First-principles data

At the DFT-HSE06 level, Be4SeTe3 (space group P-4m2) (at 4 GPa) shows a volume per atom of 19.8 Å³ per atom.
At the PET-OMat-S (machine-learned potential) level, orthorhombic V$_9$Ti$_2$Re (space group Cmmm, no. 65) (under biaxial strain of +2% in the (010) plane) (remark: without LO-TO splitting) shows a highest Γ-point phonon frequency of 263 cm-1.
At the optB88-vdW level, monoclinic Sr$_2$PdPtAs$_2$ (space group Pc, no. 7) (remark: doubtful: it includes the strain energy of another functional's geometry) shows a ΔH$_{mix}$ relative to SrPtAs (I41md) and SrPdAs (I41md) of -1.697 meV atom⁻¹.
At the DFT-r2SCAN level, hexagonal BaBi (space group P$\bar{6}$m2, no. 187) shows a frequency of the lowest Γ-point optical mode (negative values denote imaginary frequencies) of 57.23 cm-1.
According to WC, monoclinic Ba$_3$ZnCdSb$_4$ (space group Cm, no. 8) (remark: doubtful: it includes the strain energy of another functional's geometry) has a ΔH$_{mix}$ relative to Ba$_3$Zn$_2$Sb$_4$ (C2/m) and Ba$_3$Cd$_2$Sb$_4$ (C2/m) of 5.702 meV atom⁻¹.
At the TPSS level, tetragonal Sc$_2$MnFeAu$_8$ (space group I4/mmm, no. 139) shows a theoretical E$_{gap}$ of 0.00 eV.
At the DFT-HSE06 level, monoclinic MgCdHgZnTe$_4$ (space group Pm, no. 6) shows a cell length a of 6.415 Å, a length of lattice vector b of 4.550 Å, a lattice parameter c of 9.119 Å, a theoretical density of 5.695 g cm⁻³, an average distance from each atom to its closest neighbor of 2.740 Å and a β (conventional cell) of 90.01 deg.
According to PET-OMAD-S (machine-learned potential), rhombohedral YZrAs$_2$ (space group R$\bar{3}$m, no. 166) has an E$_{form}$ of -1.40 eV atom⁻¹.
At the PET-OMat-S (machine-learned potential) level, tetragonal TiAlC$_2$ (space group P4/mmm, no. 123) shows a Voigt–Reuss–Hill shear modulus of 106.0 GPa, a VRH-averaged elastic modulus E of 272.3 GPa, an elastic tensor component C$_{11}$ of 386.0 GPa, an elastic tensor component C$_{12}$ of 131.5 GPa, an elastic tensor component C$_{13}$ of 128.6 GPa and an elastic tensor component C$_{33}$ of 346.5 GPa.
At the SevenNet-0 (machine-learned potential) level, hexagonal LaPtSb (space group P6$_3$/mmc, no. 194) shows a Voigt–Reuss–Hill shear modulus of 23.98 GPa, a VRH-averaged elastic modulus E of 65.67 GPa, an elastic tensor component C$_{11}$ of 165.4 GPa, an elastic tensor component C$_{12}$ of 119.9 GPa, an elastic tensor component C$_{13}$ of 49.52 GPa and an elastic tensor component C$_{33}$ of 81.01 GPa.
According to optB88-vdW, tetragonal Hf$_3$Zn$_2$In (space group P4/mmm, no. 123) has a DOS near E$_F$ (about ±0.2 eV) of 0.828 states/eV per atom.
At the SevenNet-0 (machine-learned potential) level, tetragonal LaPdMnGe$_2$ (space group I$\bar{4}$m2, no. 119) (under biaxial strain of +1% in the (110) plane) shows a volume per atom of 19.6 Å³ per atom.
According to PET-OMat-S (machine-learned potential), monoclinic NbMoGe$_4$ (space group C2/m, no. 12) has a frequency of the lowest Γ-point optical mode (negative values denote imaginary frequencies) of 131.1 cm-1.
According to r²SCAN+rVV10, cubic ScNi$_4$Cu (space group F$\bar{4}$3m, no. 216) (under 2 GPa) has a volume per atom of 12.0 Å³ per atom.
According to PET-MAD-S 1.6 (machine-learned potential), tetragonal RbBe$_4$As$_3$ (space group P4/mmm, no. 123) has an E$_{form}$ of -0.36 eV atom⁻¹.
According to PET-OMAD-S (machine-learned potential), dolomite CaMgC2O6 (space group R-3) has a lattice thermal conductivity (κ$_{xx}$ + κ$_{yy}$ + κ$_{zz}$)/3 at 300 K of 5.894 W m⁻¹ K⁻¹, a κ$_L$ perpendicular to c at 300 K of 6.101 W m⁻¹ K⁻¹, a c-axis component of the lattice thermal conductivity tensor at 300 K of 5.479 W m⁻¹ K⁻¹ and a κ$_l$,avg (300 K, no isotope scattering) of 5.926 W m⁻¹ K⁻¹. In experiments on it, the thermal conductivity is 5.51 W/(m K) (dolomite, 293 K), the thermal conductivity is 4.7 W/(m K) (dolomite, single crystal, in the basal plane, 298 K) and the thermal conductivity is 4.3 W/(m K) (dolomite, single crystal, along c, 298 K).
At the HISS+SOC level, IrSnTe (space group P21/c) (-4.5% biaxial strain in the (001) plane) shows a volume per atom of 20.7 Å³ per atom.
At the DFT-HSE06 level, cubic Rb$_2$NaCaF$_6$ (space group Fm$\bar{3}$m, no. 225) (under 6 GPa) shows a volume per atom of 15.7 Å³ per atom.
At the optB88-vdW level, monoclinic ZnMoS$_4$ (space group P2/c, no. 13) shows a volume per atom of 20.8 Å³ per atom.
According to DFT (LDA), Pb2LaTaO6 (space group R-3) (remark: doubtful: it includes the strain energy of another functional's geometry) has an E$_{form}$ of -2.66 eV atom⁻¹.
According to DFT (LDA), C15 CaAl$_2$ (space group Fd$\bar{3}$m, no. 227) has a DOS near E$_F$ (about ±0.2 eV) of 0.478 states/eV per atom.
At the DFT-PBEsol level, zinc blende CdTe (ε_[110] = +1.6%, uniaxial) shows an elastic strain energy of 0.993 meV atom⁻¹ and a uniaxial stress (+ tensile, − compressive) of 0.626 GPa.
At the DFT (LDA) level, ZrPtPdIn (space group F-43m) shows a theoretical E$_{gap}$ of 0.00 eV.
At the AM05 level, tetragonal NbO$_2$ (space group P4$_2$/mnm, no. 136) (in the TiO$_2$ lattice) shows a DOS near E$_F$ (about ±0.2 eV) of 0.588 states/eV per atom.